Relaxed structures from a DFT study of Li on B's site in Al7BN8 (Cm)

They can include metastable forms and reference structures, such as a clean host or a free molecule. Learned potentials proposed many of the starting structures, and made any amorphous part.

A periodic cell (Al42B5LiN48, charge +3, net moment 1 μB), relaxed in HSE06 with forces of up to 0.40 eV/Å left:
96
Lattice="9.7657 0 0.0055 4.8829 -9.1373 0.0027 -0.0177 0 -10.5579" pbc="T T T"
N 7.998 -9.134 -10.544
N 12.919 -6.084 -10.536
Al 4.879 -3.074 -10.538
N 8.006 -3.054 -10.528
Al 4.993 -0.012 -10.537
Al 2.337 -1.543 -10.127
Al 7.363 -1.464 -9.893
Al 7.385 -7.6 -9.667
N 10.42 -7.613 -9.684
Al 12.254 -7.58 -9.713
Al 2.465 -4.632 -9.656
N 10.333 -1.546 -9.694
N 5.48 -7.652 -9.646
N 5.499 -4.555 -9.607
N 10.338 -4.62 -9.61
Al 7.364 -4.548 -9.635
N 5.489 -1.569 -9.635
Al 9.507 -1.815 -8.088
N 7.791 -1.241 -8.053
Al 4.806 -7.415 -7.98
N 8.095 -7.428 -7.992
Al 9.918 -7.557 -7.917
Al 4.955 -4.587 -7.856
N 12.732 -7.361 -7.804
N 3.057 -4.689 -7.832
Al 9.794 -4.644 -7.849
Al 5.853 -1.579 -7.842
N 7.903 -4.407 -7.714
N 1.596 -0.375 -7.438
N 5.48 -9.054 -7.003
N 5.549 -6.111 -6.99
Al 7.398 -6.135 -6.964
N 10.635 -6.064 -6.976
B 12.214 -6.093 -6.972
N 10.353 -3.027 -7.035
N 5.469 -0.004 -6.954
Li 8.248 -9.055 -6.924
Al 12.254 -8.931 -6.94
N 5.788 -3.173 -6.912
Al 2.339 -3.392 -6.816
B 7.255 -3.495 -6.715
N 12.772 -6.08 -5.411
N 7.868 -3.127 -5.384
Al 4.897 -6.101 -5.263
Al 9.749 -3.07 -5.25
N 3.124 -3.039 -5.263
N 8.022 -6.109 -5.238
Al 9.899 -6.111 -5.232
Al 4.997 -3.059 -5.198
N 7.998 -0.004 -5.245
Al 0.06 -0.01 -5.069
Al 4.943 -0.015 -5.121
N 3.118 -0.015 -5.003
N 10.412 -4.548 -4.373
N 10.375 -1.583 -4.355
N 5.516 -7.589 -4.348
Al 7.419 -7.588 -4.292
N 10.443 -7.609 -4.321
Al 12.286 -7.617 -4.332
Al 7.371 -4.671 -4.292
Al 2.52 -4.568 -4.319
N 5.495 -4.612 -4.338
Al 2.51 -1.557 -4.289
N 5.546 -1.558 -4.317
Al 7.385 -1.523 -4.346
Al 4.984 -7.612 -2.56
Al 9.864 -7.59 -2.56
Al 4.979 -4.564 -2.556
Al 9.86 -4.602 -2.591
Al 9.856 -1.538 -2.558
N 12.835 -7.739 -2.526
N 7.947 -7.416 -2.465
N 7.951 -4.699 -2.504
N 3.062 -4.443 -2.516
N 3.043 -1.719 -2.455
Al 4.975 -1.557 -2.549
N 7.951 -1.41 -2.528
Al 7.431 -9.093 -1.772
B 12.243 -9.096 -1.761
B 2.487 -3.096 -1.772
N 5.729 -6.089 -1.735
B 7.376 -6.087 -1.698
N 10.457 -6.083 -1.701
Al 12.288 -6.096 -1.698
N 5.566 -3.061 -1.684
Al 7.398 -3.065 -1.722
N 10.618 -3.074 -1.748
N 0.708 -0.013 -1.737
N 5.715 -0.005 -1.74
N 12.773 -9.083 -0.245
N 7.861 -6.067 -0.151
N 3.002 -3.131 -0.14
Al 4.877 -9.112 -0.049
Al 5.043 -6.08 -0.002
Al 9.754 -6.12 -0.008
Al 9.872 -3.138 -0.044

A periodic cell (Al42B5LiN48, charge +4), relaxed in r2SCAN with forces of up to 0.63 eV/Å left:
96
Lattice="9.7657 0 0.0055 4.8829 -9.1373 0.0027 -0.0177 0 -10.5579" pbc="T T T"
Al 5.001 -0.004 -10.526
Al 2.341 -1.548 -10.095
Al 7.25 -7.593 -9.978
Al 12.268 -7.591 -9.787
Al 7.362 -1.571 -9.801
Al 2.472 -4.635 -9.669
Al 7.359 -4.532 -9.666
N 10.344 -1.526 -9.655
N 5.452 -7.636 -9.643
N 10.378 -7.594 -9.639
N 5.495 -4.55 -9.629
N 10.371 -4.604 -9.627
N 5.471 -1.559 -9.644
Al 4.819 -7.597 -7.892
Al 4.958 -4.613 -7.88
Al 9.808 -4.558 -7.885
N 7.73 -1.716 -7.868
Al 9.649 -1.589 -7.938
N 7.865 -7.616 -7.841
Al 10.612 -7.588 -7.833
N 12.626 -7.463 -7.838
N 3.074 -4.791 -7.844
N 7.929 -4.425 -7.81
Al 5.715 -1.573 -7.84
N 7.813 -8.706 -7.492
N 5.533 -6.15 -7.02
B 12.243 -6.068 -6.95
N 10.609 -5.984 -6.955
N 5.716 -3.169 -6.957
N 10.444 -2.989 -7.033
N 0.157 -0.043 -7.022
Al 7.314 -5.883 -6.886
B 7.334 -3.153 -6.947
N 5.627 -0.015 -6.938
Al 7.652 -0.029 -6.895
Al 2.368 -3.528 -6.793
Li 1.915 -0.865 -6.51
N 12.767 -6.083 -5.41
N 7.88 -3.064 -5.419
Al 4.895 -6.114 -5.26
N 8.012 -6.108 -5.257
N 3.122 -3.038 -5.263
Al 9.761 -3.021 -5.254
Al 4.889 -9.117 -5.161
Al 9.882 -6.085 -5.222
Al 5.006 -3.065 -5.23
Al 4.929 -0.006 -5.218
N 3.072 -0.018 -5.101
N 7.935 -0.007 -5.117
N 5.499 -4.612 -4.358
N 10.396 -4.524 -4.367
N 10.41 -1.535 -4.367
N 5.498 -7.591 -4.343
Al 7.376 -7.584 -4.312
N 10.383 -7.605 -4.337
Al 12.231 -7.628 -4.314
Al 2.505 -4.565 -4.31
Al 7.375 -4.603 -4.344
N 5.489 -1.545 -4.333
Al 7.343 -1.525 -4.32
Al 2.524 -1.581 -4.247
Al 4.957 -7.621 -2.57
Al 9.848 -7.593 -2.569
Al 4.977 -4.564 -2.576
Al 9.843 -4.588 -2.585
Al 4.98 -1.552 -2.556
Al 9.842 -1.519 -2.582
N 12.81 -7.74 -2.497
N 7.931 -7.443 -2.485
N 7.93 -4.706 -2.537
N 3.056 -4.445 -2.52
N 3.056 -1.7 -2.451
N 7.93 -1.415 -2.507
Al 7.411 -9.125 -1.795
B 7.35 -6.068 -1.769
B 2.469 -3.099 -1.764
B 7.339 -0.001 -1.759
N 5.721 -6.092 -1.734
N 10.435 -6.083 -1.707
Al 12.267 -6.092 -1.717
N 5.557 -3.063 -1.701
Al 7.388 -3.069 -1.73
N 10.605 -3.056 -1.747
N 0.691 -0.006 -1.721
N 5.702 -0.001 -1.729
N 7.878 -0.013 -0.154
N 7.892 -6.046 -0.136
N 3.008 -3.125 -0.134
N 8.018 -9.134 0.003
Al 5.001 -6.058 -0.006
Al 9.781 -6.095 0
N 12.918 -6.084 -0.004
Al 4.897 -3.069 0.003
N 8.033 -3.076 -0.009
Al 9.877 -3.107 -0.02
Al 9.746 -0.004 -0.033

A periodic cell (Al42B5LiN48, charge +3, net moment 1 μB), relaxed in DD-RSH-CAM with forces of up to 0.19 eV/Å left:
96
Lattice="9.7657 0 0.0055 4.8829 -9.1373 0.0027 -0.0177 0 -10.5579" pbc="T T T"
N 7.999 -9.136 -10.543
N 12.916 -6.081 -10.535
Al 4.886 -3.073 -10.541
N 8.007 -3.054 -10.531
Al 4.998 -0.011 -10.536
Al 2.329 -1.546 -10.15
Al 7.37 -1.463 -9.892
Al 7.388 -7.594 -9.671
N 10.423 -7.611 -9.684
Al 12.255 -7.576 -9.714
Al 2.466 -4.629 -9.656
N 10.333 -1.548 -9.696
N 5.482 -7.649 -9.643
N 5.497 -4.556 -9.608
N 10.338 -4.619 -9.61
Al 7.36 -4.546 -9.64
N 5.5 -1.568 -9.643
Al 9.511 -1.818 -8.088
N 7.795 -1.24 -8.054
Al 4.815 -7.41 -7.971
N 8.103 -7.403 -8.004
Al 9.926 -7.554 -7.919
Al 4.96 -4.586 -7.855
Al 5.861 -1.58 -7.85
N 12.74 -7.366 -7.804
N 3.061 -4.69 -7.833
Al 9.793 -4.645 -7.849
N 7.904 -4.405 -7.714
N 1.564 -0.35 -7.417
N 5.453 -9.038 -6.984
N 5.552 -6.102 -6.985
Al 7.399 -6.127 -6.969
N 10.64 -6.064 -6.978
B 12.215 -6.099 -6.97
N 10.351 -3.035 -7.031
N 5.477 -0.004 -6.961
Li 8.237 -9.017 -6.922
Al 12.261 -8.932 -6.941
N 5.793 -3.169 -6.913
Al 2.331 -3.419 -6.805
B 7.257 -3.497 -6.714
N 12.775 -6.085 -5.406
N 7.867 -3.132 -5.382
Al 4.899 -6.101 -5.26
N 3.122 -3.047 -5.261
N 8.021 -6.114 -5.242
Al 9.899 -6.115 -5.234
Al 4.998 -3.063 -5.199
Al 9.747 -3.075 -5.248
N 7.992 -0.009 -5.242
Al 0.05 -0.011 -5.06
Al 4.945 -0.018 -5.126
N 3.124 -0.019 -4.999
N 10.412 -4.553 -4.372
N 10.374 -1.584 -4.356
N 5.516 -7.592 -4.345
Al 7.421 -7.593 -4.295
N 10.44 -7.613 -4.321
Al 12.28 -7.623 -4.332
Al 7.373 -4.676 -4.293
Al 2.519 -4.571 -4.317
N 5.497 -4.613 -4.335
Al 2.512 -1.56 -4.29
N 5.544 -1.561 -4.319
Al 7.381 -1.527 -4.343
Al 4.981 -7.614 -2.559
Al 9.864 -7.59 -2.56
Al 4.978 -4.566 -2.556
Al 9.856 -4.603 -2.59
Al 4.978 -1.558 -2.552
Al 9.856 -1.537 -2.56
N 12.832 -7.737 -2.527
N 7.944 -7.421 -2.469
N 7.947 -4.697 -2.508
N 3.06 -4.449 -2.518
N 3.044 -1.718 -2.457
N 7.952 -1.415 -2.529
Al 7.429 -9.092 -1.771
B 12.244 -9.095 -1.755
B 2.488 -3.099 -1.775
N 5.726 -6.091 -1.733
B 7.377 -6.089 -1.697
N 10.456 -6.083 -1.703
Al 12.286 -6.096 -1.694
N 5.564 -3.062 -1.689
Al 7.395 -3.067 -1.721
N 10.617 -3.074 -1.748
N 0.709 -0.013 -1.736
N 5.715 -0.005 -1.74
N 12.777 -9.083 -0.239
N 7.863 -6.067 -0.152
N 3.007 -3.127 -0.141
Al 4.879 -9.109 -0.049
Al 5.039 -6.08 -0.001
Al 9.757 -6.119 -0.009
Al 9.87 -3.139 -0.045

A periodic cell (Al42B5LiN48, charge +4), relaxed in r2SCAN with forces of up to 0.57 eV/Å left:
96
Lattice="9.7657 0 0.0055 4.8829 -9.1373 0.0027 -0.0177 0 -10.5579" pbc="T T T"
Al 4.876 -3.068 -10.553
Al 5.003 -0.004 -10.527
Al 2.342 -1.549 -10.099
Al 7.248 -7.594 -9.995
Al 12.272 -7.594 -9.786
Al 7.366 -1.568 -9.8
Al 2.475 -4.63 -9.666
Al 7.361 -4.532 -9.662
N 10.35 -1.527 -9.657
N 5.457 -7.633 -9.642
N 10.381 -7.594 -9.637
N 5.496 -4.552 -9.63
N 10.374 -4.609 -9.627
N 5.473 -1.558 -9.64
Al 4.82 -7.6 -7.89
Al 4.96 -4.608 -7.878
Al 9.809 -4.561 -7.884
N 7.734 -1.712 -7.866
Al 9.653 -1.591 -7.938
N 7.887 -7.576 -7.801
Al 10.617 -7.591 -7.833
N 12.629 -7.467 -7.84
N 3.074 -4.792 -7.836
N 7.928 -4.419 -7.803
Al 5.717 -1.577 -7.839
N 7.846 -8.689 -7.51
N 5.533 -6.147 -7.021
N 10.611 -5.99 -6.955
N 5.72 -3.166 -6.956
N 10.446 -2.994 -7.033
N 0.17 -0.047 -7.028
B 12.243 -6.068 -6.941
Al 7.31 -5.872 -6.875
B 7.34 -3.15 -6.941
N 5.626 -0.018 -6.942
Al 7.65 -0.027 -6.895
Al 2.368 -3.531 -6.789
Li 1.935 -0.827 -6.533
N 12.766 -6.085 -5.405
N 7.883 -3.062 -5.412
Al 4.896 -6.117 -5.261
N 8.009 -6.104 -5.251
N 3.121 -3.042 -5.265
Al 9.764 -3.026 -5.253
Al 4.891 -9.121 -5.17
Al 9.88 -6.092 -5.222
Al 5.006 -3.064 -5.231
Al 4.923 -0.01 -5.219
N 3.064 -0.023 -5.116
N 7.936 -0.01 -5.121
N 5.492 -4.612 -4.358
N 10.39 -4.532 -4.366
N 10.399 -1.537 -4.363
N 5.492 -7.594 -4.34
Al 7.371 -7.588 -4.319
N 10.379 -7.611 -4.333
Al 12.228 -7.635 -4.314
Al 2.498 -4.564 -4.311
Al 7.368 -4.601 -4.342
Al 2.514 -1.583 -4.257
N 5.486 -1.544 -4.33
Al 7.34 -1.523 -4.318
Al 4.954 -7.625 -2.567
Al 9.846 -7.596 -2.564
Al 4.974 -4.565 -2.575
Al 9.842 -4.59 -2.583
Al 4.977 -1.555 -2.554
Al 9.836 -1.521 -2.58
N 12.808 -7.742 -2.499
N 7.927 -7.446 -2.492
N 7.928 -4.706 -2.536
N 3.053 -4.447 -2.523
N 3.051 -1.701 -2.458
N 7.927 -1.415 -2.507
Al 7.407 -9.127 -1.796
B 7.35 -6.067 -1.777
B 2.466 -3.094 -1.776
B 7.337 -0.003 -1.759
N 5.718 -6.094 -1.738
N 10.437 -6.085 -1.707
Al 12.268 -6.093 -1.714
N 5.554 -3.065 -1.698
Al 7.385 -3.068 -1.726
N 10.601 -3.057 -1.746
N 0.688 -0.011 -1.721
N 5.701 -0.003 -1.729
N 7.879 -0.013 -0.156
N 7.889 -6.045 -0.141
N 3.006 -3.121 -0.139
Al 4.999 -6.058 -0.01
Al 9.778 -6.096 -0.001
N 12.916 -6.083 0.001
N 8.033 -3.075 -0.006
Al 9.878 -3.11 -0.018
N 3.135 0 0.001
Al 9.747 -0.002 -0.033
